Q: What does DFT-r2SCAN give for zinc fluorotitanate (#225)?
A: The minimum Ti–F interatomic distance is 1.87 Å and the minimum Zn–F interatomic distance is 2.01 Å.

Q: What does r²SCAN+rVV10 give for Mo3 S6 Te2 W1 (#187)?
A: The minimum Mo–S interatomic distance is 2.42 Å, the minimum W–S interatomic distance is 2.43 Å and the minimum Mo–Te interatomic distance is 2.68 Å.

Q: What does r²SCAN+rVV10 give for Pu1 Rb2 Te4 Zr1 (#10)?
A: The minimum Zr–Te interatomic distance is 2.97 Å, the minimum Pu–Te interatomic distance is 3.13 Å and the minimum Rb–Te interatomic distance is 3.53 Å.

Q: What does DFT-r2SCAN give for Mg9 Y11 Zn4 (#65)?
A: The minimum Y–Zn interatomic distance is 2.96 Å, the minimum Mg–Zn interatomic distance is 3.04 Å and the minimum Y–Mg interatomic distance is 3.25 Å.

Task: estimate the DFT-r2SCAN result for LaSc2Co9 (R-3m).
Answer: nearest-neighbour Co–Co distance 2.39 Å, minimum Sc–Co interatomic distance 2.83 Å and minimum La–Co interatomic distance 2.88 Å

Q: What does r²SCAN+rVV10 give for Na4 S4 V1 (#121)?
A: The minimum V–S interatomic distance is 2.23 Å and the minimum Na–S interatomic distance is 2.69 Å.

Task: estimate the DFT-r2SCAN result for Fe4CuZn4 (I4/mmm).
Answer: nearest-neighbour Fe–Fe distance 2.46 Å and minimum Cu–Zn interatomic distance 2.53 Å

Q: What does DFT-r2SCAN give for Ag1 F6 Te1 (#163)?
A: The minimum Te–F interatomic distance is 1.98 Å and the minimum Ag–F interatomic distance is 2.34 Å.

Task: estimate the DFT-r2SCAN result for Al1 Ga1 Mg1 O4 (#91).
Answer: minimum Al–O interatomic distance 1.92 Å, minimum Mg–O interatomic distance 1.95 Å and minimum Ga–O interatomic distance 1.99 Å

Q: What does DFT-r2SCAN give for Hf3 Mn1 Ru4 (#123)?
A: The minimum Mn–Ru interatomic distance is 2.70 Å and the minimum Hf–Ru interatomic distance is 2.74 Å.

Q: What does r²SCAN+U give for Fe2 Li8 Mn2 O11 (#1)?
A: The minimum Mn–O interatomic distance is 1.78 Å, the minimum Li–O interatomic distance is 1.88 Å and the minimum Fe–O interatomic distance is 1.90 Å.

Q: What does DFT-r2SCAN give for Ca3 N6 Nb1 Zr2 (#12)?
A: The minimum Nb–N interatomic distance is 2.18 Å, the minimum Zr–N interatomic distance is 2.25 Å and the minimum Ca–N interatomic distance is 2.45 Å.

Q: What does DFT-r2SCAN give for In2 Mg3 Zn1 (#123)?
A: The minimum Mg–Zn interatomic distance is 2.85 Å, the nearest-neighbour In–In distance is 3.16 Å and the nearest-neighbour Mg–Mg distance is 3.16 Å.

Task: estimate the r²SCAN+U result for Cu6 F11 Mg1 O1 (#1).
Answer: minimum Cu–O interatomic distance 1.88 Å, minimum Cu–F interatomic distance 1.89 Å and minimum Mg–F interatomic distance 1.95 Å

Q: What does DFT-r2SCAN give for Ba2 O6 Sb1 Tm1 (#225)?
A: The minimum Sb–O interatomic distance is 1.99 Å, the minimum Tm–O interatomic distance is 2.19 Å and the minimum Ba–O interatomic distance is 2.96 Å.

Task: estimate the r²SCAN+rVV10 result for Ac6 Cr1 S14 Si2 (#1).
Answer: minimum Si–S interatomic distance 2.10 Å, minimum Cr–S interatomic distance 2.51 Å and minimum Ac–S interatomic distance 2.92 Å

Q: What does DFT-r2SCAN give for Sn2 Ti8 V1 (#71)?
A: The minimum Ti–V interatomic distance is 2.42 Å, the nearest-neighbour Ti–Ti distance is 2.75 Å and the minimum Ti–Sn interatomic distance is 2.88 Å.

Q: What does DFT-r2SCAN give for Co1 Rh4 (#166)?
A: The minimum Co–Rh interatomic distance is 2.57 Å and the nearest-neighbour Rh–Rh distance is 2.67 Å.

Q: What does DFT-r2SCAN give for MgPt2Al2 (Pmmn)?
A: The minimum Pt–Al interatomic distance is 2.52 Å and the minimum Mg–Pt interatomic distance is 2.62 Å.

Task: estimate the DFT-r2SCAN result for Ca1 Fe3 N3 (#11).
Answer: minimum Fe–N interatomic distance 1.88 Å and minimum Ca–N interatomic distance 2.48 Å

Q: What does DFT-r2SCAN give for Ir7 Mg4 Sb6 (#229)?
A: The minimum Ir–Sb interatomic distance is 2.66 Å and the minimum Mg–Ir interatomic distance is 3.01 Å.

Q: What does DFT-r2SCAN give for Ba2 Pd2 Zn15 (#166)?
A: The nearest-neighbour Zn–Zn distance is 2.55 Å, the minimum Pd–Zn interatomic distance is 2.75 Å and the minimum Ba–Pd interatomic distance is 3.19 Å.

Task: estimate the DFT-r2SCAN result for Bi1 In14 Sb1 (#38).
Answer: nearest-neighbour In–In distance 3.03 Å, minimum In–Sb interatomic distance 3.06 Å and minimum In–Bi interatomic distance 3.14 Å

Task: estimate the r²SCAN+rVV10 result for cysteine (#14).
Answer: minimum H–N interatomic distance 1.04 Å, minimum C–H interatomic distance 1.09 Å, minimum C–O interatomic distance 1.25 Å and minimum H–S interatomic distance 1.35 Å